iridium antimonide IrSb (P6₃/mmc) by r2SCAN + Boltzmann transport with electron-phonon scattering (remark: this method missed its lab check; the lattice has imaginary phonons at 295 K in one or more functionals) → electron-phonon resistivity at 295 K along [100] 20.4 uOhm cm, electron-phonon resistivity at 295 K along [001] 29.3 uOhm cm, phonon-limited electrical resistivity at 295 K from the direction-averaged conductivity 22.7 uOhm cm, electron mean free path at 295 K, ρλ/ρph 4.30 nm
polar o-HfO₂ with 6.25% of the cations replaced by Er and 1.56% of the O sites left vacant as compensation, coherently strained (111) film, 0% biaxial, disorder represented by one Hf₃₀Er₂O₆₃ quasirandom cell, single ferroelectric domain, 1-axis long, 3-axis parallel to the fluorite-referenced polarization by LDA (remark: not checked against measurements) → C11 409 GPa, C22 401 GPa, C33 394 GPa, C23 138 GPa, C13 134 GPa, C12 168 GPa
regular Al-O bond near the interface of Al2O3 on As-terminated In0.5Ga0.5As(001), 1.0 Å into the amorphous Al2O3 from interface 1, the upper As-terminated (001) face of In0.5Ga0.5As against Al2O3, total charge 0, reaction: Al-O + H2O → Al-OH + H-O by r2SCAN (remark: one path at one site in one model; the bonds that change differ from those named; not checked against measurements) → ETS relative to neutral site + H₂O(g) 1.32 eV, final-state energy, EFS, with the bare neutral site and H₂O in the gas phase as the energy zero -1.39 eV
amorphous In-Ga-Zn oxide (In:Ga:Zn = 4:1:1), 14 O atoms (those within 4 Å of the defect) at an O vacancy holding one H (charge +1; as H on metal; the missing O was bonded to 2 In, 1 Ga and 1 Zn; nearest metals In at 2.1 Å, Ga at 2.1 Å, In at 2.2 Å, Zn at 2.4 Å and Zn at 3.4 Å) by r2SCAN (remark: not checked against measurements; a learned potential made the glass; without the cell's charged background, about 0.2 eV higher per unit of positive charge) → mean initial-state chemical shift in O 1s binding energy with respect to the same sites in the defect-free host 0.27 eV
rutile-type TiO₂ with 2 Sc and 1 W substituted on the Ti sublattice per 8-formula-unit cell, most stable arrangement identified, unstressed, Imm2 (No. 44), ideal rutile frame with a ≤ b by PBEsol (remark: not checked against measurements; undoped rutile TiO2 comes out much too soft; includes local shifts around the defects) → mean polar off-centring of titanium along the a axis 0.016 Å, b component of the average Ti polar displacement 0.016 Å, site-averaged Ti polar displacement δc 0.000 Å
1st TS for Ga-P cleavage with OH⁻(aq) as the etching species and the Ga(OH)₂(H₂O)-PH₂ cluster standing in for GaP, 4 further explicit waters, etchant at 1 mol/L, hydrolysis; at this point: Ga-O forms and Ga-P breaks by B3LYP-D4/C-PCM (remark: the vibrations don't confirm a saddle) → Ga–P distance to the leaving group 3.701 Å, imaginary frequency magnitude 19 1/cm, bond-forming Ga–O distance 1.951 Å, angle between the forming bond and the leaving-group bond 161 °
4H-SiC(0001):OH (1 OH per top Si), band of the O-H stretch of hydrogen-bonded OH bonded to Si (3 modes per cell) at the reacting site before the step O-H* + SiMe3(NMe2) → O-SiMe3* + HNMe2, computational cell 1.0 nm² in area by r2SCAN+rVV10 (remark: an idealized termination; rough for a hydrogen-bonded group) → anharmonic wavenumber estimated from a Morse potential 3448 1/cm
non-crystalline In–Ga–Zn oxide with [In]:[Ga]:[Zn] = 2:1:2, O atom (bonded to 1 In, 2 Ga and 1 Zn; 3.33 Å from the defect) at an O vacancy holding one H (charge -1; as H on metal; the missing O was bonded to 2 In, 1 Ga and 1 Zn; nearest metals Zn at 1.9 Å, In at 2.0 Å, In at 2.5 Å, Ga at 2.6 Å and Zn at 3.2 Å) by LAK on r2SCAN geometries (remark: such values missed their lab check; a learned potential made the glass; metals trap two of the electrons, and in HSE06 such forms are almost never as stable as charge +1) → ¹⁷O quadrupole coupling constant (C_Q) -3.40 MHz
adsorbed Cr(CO)₆ on bare Ru(0001), adsorbed without dissociation, 0.99/nm² by vdW-DF2 (remark: the same calculation in r2SCAN+rVV10 missed its lab check; at best metastable, as a reacted form is lower in r2SCAN+rVV10) → binding energy to the surface (negative if bound) -0.57 eV
gas-phase dissociative electron attachment e⁻ + Htfac → CH3C(O)CHC(CF2)OH⁻ + F, parent molecule: trifluoroacetylacetone (enol) by ωB97M-V//ωB97X-D3(BJ) (remark: not checked against measurements) → thermochemical reaction threshold ΔE(0 K) 2.86 eV
clean (110) surface of tungsten, Cl atom (bonded to 3 W of the surface) of reacted TaCl5 (split into Cl4Ta (on W) and Cl (on W)), adsorbed at an areal density of 0.88/nm² by RPBE ΔSCF on r2SCAN+rVV10 geometries (remark: its lab check passed, but had no case like this; other products may be lower) → Cl 2p3/2 BE (vs. EF, one-point calibration to experiment) 199.57 eV
gaseous RuOF2⁻, doublet, anion of: difluorooxoruthenium by ωB97X-D3(BJ) → harmonic frequency 1 of 6 (lowest to highest) 136 1/cm, harmonic frequency 2 of 6 (lowest to highest) 147 1/cm, harmonic frequency 3 of 6 (lowest to highest) 204 1/cm, harmonic frequency 4 of 6 (lowest to highest) 521 1/cm, harmonic frequency 5 of 6 (lowest to highest) 532 1/cm, harmonic frequency 6 of 6 (lowest to highest) 1024 1/cm